| compound | space group | method | result |
|---|---|---|---|
| RhGeO4 | I4_1md, no. 109 | r2SCAN meta-GGA | Rh 4d orbital occupancy per atom 6.9; mean energy of the filled rhodium 4d states measured from the Fermi level -3.32 eV; Ge 4s orbital occupancy per atom 0.6; mean energy of the filled germanium 4s states measured from the Fermi level -8.64 eV; Ge 4p orbital occupancy per atom 0.9; mean energy of the filled germanium 4p states measured from the Fermi level -5.94 eV |
| SrPdAsO6 | P312, no. 149 | r2SCAN meta-GGA | spontaneous magnetization 0.098 T; spin polarisation P(EF) -98 % |